MgBeSi2As3P (P1) | optB86b-vdW | mean electron mass 0.40 electron masses
Cd2ZnSe3 (Imm2) | Stillinger-Weber (force field) | volume 26 Å³ per atom
TaWCo4(10-10) surface (P63mc), 8.1 Å thin film | r2SCAN | surface energy 3.2 J/m²
SrRuFeO6 (P312) | WC (remark: doubtful) | largest spin moment on one atom 1.828 μB
SrP2 (P21/c), Sb on the P site (site 2 of 3), substituted fraction x = 1/24 | r2SCAN | substitution energy 0.7 eV
Pt2S2SeTe (P3m1), Sb on the Te site (site 2 of 2), substituted fraction x = 1/6 | rev-vdW-DF2 | density of states within about 0.4 eV of the Fermi level 0.213 states/eV per atom
Pd5Cu5B2 (F-43m), Ga on the B site, substituted fraction x = 1/4 | HISS | density of states within about 0.4 eV of the Fermi level 0.206 states/eV per atom
At (Cmce), sheet, 3 layers | HSE12s | calculated smallest direct gap 1.609 eV